DFT results

[optB88-vdW] Mg3Sc12Zr (P4/mmm, tetragonal), Hf incorporated on the Sc sublattice (site 2 of 5), substituted fraction x = 1/24: electronic DOS in a window of about ±0.4 eV centered on the Fermi energy = 1.628 states/eV per atom
[HISS] MnAl (P4/mmm, tetragonal): electronic DOS in a window of about ±0.4 eV centered on the Fermi energy = 0.361 states/eV per atom, spin polarisation in the vicinity of the Fermi level = -50.63 %, largest single-site spin moment (m_max) = 3.698 μ_B; vs lab value: MnAl (τ, P4/mmm): ordered moment = 1.94 μB (for Mn)
[MS2] Ti3AgAl4 (P2/m): electronic DOS in a window of about ±0.4 eV centered on the Fermi energy = 0.681 states/eV per atom
[N12] Ti5Mo5Ge3Si3 (Cm, monoclinic), Mn incorporated on the Ti sublattice (next to 2 Ge, 2 Mo, 3 Si and 4 Ti), substituted fraction x = 1/10: electronic DOS in a window of about ±0.4 eV centered on the Fermi energy = 0.644 states/eV per atom, spin polarisation in the vicinity of the Fermi level = 2.91 %, total magnetic moment per cell = 2.866 μ_B, largest single-site spin moment (m_max) = 2.695 μ_B